Computed values

low-density a-InGaZnO4 (ρ = 5.24 g/cm³), Ga atom (neighbours O at 1.80, 1.86 and 1.87 Å; nearest metal Zn at 2.66 Å; 2.66 Å from the defect) with the most spin in its sphere at an O vacancy holding one H (charge 0; as H on metal; the missing O was bonded to 2 In and 2 Zn; nearest metals In at 2.0 Å, Zn at 2.2 Å, Zn at 2.2 Å, In at 2.2 Å and Ga at 2.7 Å) by LAK on r2SCAN geometries (remark: a learned potential made the glass; it may ionize in a larger cell; this form is never the stable one in HSE06) => l = 0 component of the spin population in the atom's PAW augmentation sphere 0.082 electrons, p component of the local spin magnetization in the PAW sphere 0.096 electrons, d spin density integrated over the atom's PAW sphere 0.015 electrons